{"compound": "RuAl in the amorphous state", "system": "melt-quenched", "method": "DFT-PBEsol", "remark": "one sample is partly crystalline; a learned potential made the glass", "min. Al–Al NN distance [angstrom]": 2.48, "d_min(Al–Ru) [angstrom]": 2.36, "min. Ru–Ru NN distance [angstrom]": 2.31}
{"compound": "Re2Al", "space_group": "I4/mmm", "system": "randomly placed Re vacancies, 6.2 per 100 lattice sites, or 9% of the Re sites", "method": "DFT-PBEsol", "smallest nearest-neighbour separation between aluminum atoms [angstrom]": 2.70, "minimum Al–Re nearest-neighbor distance [angstrom]": 2.56, "smallest nearest-neighbour separation between rhenium atoms [angstrom]": 2.45}
{"compound": "Al3Ni5", "space_group": "Cmmm", "system": "antisite mixing between the sublattices, long-range order parameter 0.76, where 1 is ordered and 0 random", "method": "DFT-PBEsol", "remark": "a cell changed shape, which a film might not allow", "smallest nearest-neighbour separation between aluminum atoms [angstrom]": 2.47, "minimum Al–Ni nearest-neighbor distance [angstrom]": 2.29, "smallest nearest-neighbour separation between nickel atoms [angstrom]": 2.38}
{"compound": "ZrN", "space_group": "Fm-3m", "system": "randomly distributed Al_Zr substitutional defects, 12.0 per 100 lattice sites, or 24% of the Zr sites", "method": "DFT-PBEsol", "smallest nearest-neighbour separation between aluminum atoms [angstrom]": 2.95, "minimum Al–Zr nearest-neighbor distance [angstrom]": 3.04, "minimum Al–N nearest-neighbor distance [angstrom]": 1.99, "smallest nearest-neighbour separation between zirconium atoms [angstrom]": 3.09, "minimum Zr–N nearest-neighbor distance [angstrom]": 2.19, "smallest nearest-neighbour separation between nitrogen atoms [angstrom]": 2.78}
{"compound": "AlHf", "space_group": "Cmcm", "system": "antisite mixing between the sublattices, long-range order parameter 0.75, where 1 is ordered and 0 random", "method": "DFT-PBEsol", "remark": "a cell changed shape, which a film might not allow", "smallest nearest-neighbour separation between aluminum atoms [angstrom]": 2.56, "minimum Al–Hf nearest-neighbor distance [angstrom]": 2.70, "smallest nearest-neighbour separation between hafnium atoms [angstrom]": 2.72}
{"compound": "amorphous CuAl", "system": "melt-quenched", "method": "DFT-PBEsol", "remark": "a learned potential made the glass", "min. Al–Al NN distance [angstrom]": 2.55, "d_min(Al–Cu) [angstrom]": 2.35, "min. Cu–Cu NN distance [angstrom]": 2.32}
{"compound": "TiN", "space_group": "Fm-3m", "system": "randomly distributed Al_Ti substitutional defects, 5.8 per 100 lattice sites, or 12% of the Ti sites", "method": "DFT-PBEsol", "smallest nearest-neighbour separation between aluminum atoms [angstrom]": 2.89, "minimum Al–Ti nearest-neighbor distance [angstrom]": 2.95, "minimum Al–N nearest-neighbor distance [angstrom]": 2.00, "smallest nearest-neighbour separation between titanium atoms [angstrom]": 2.90, "minimum Ti–N nearest-neighbor distance [angstrom]": 2.04, "smallest nearest-neighbour separation between nitrogen atoms [angstrom]": 2.78}
{"compound": "AlMo3", "space_group": "Pm-3n", "system": "antisite mixing between the sublattices, long-range order parameter 0.00, where 1 is ordered and 0 random", "method": "DFT-PBEsol", "smallest nearest-neighbour separation between aluminum atoms [angstrom]": 2.47, "minimum Al–Mo nearest-neighbor distance [angstrom]": 2.48, "smallest nearest-neighbour separation between molybdenum atoms [angstrom]": 2.29}
{"compound": "AlTi", "space_group": "P4/mmm", "system": "antisite mixing between the sublattices, long-range order parameter 0.49, where 1 is ordered and 0 random", "method": "DFT-PBEsol", "smallest nearest-neighbour separation between aluminum atoms [angstrom]": 2.72, "minimum Al–Ti nearest-neighbor distance [angstrom]": 2.67, "smallest nearest-neighbour separation between titanium atoms [angstrom]": 2.68}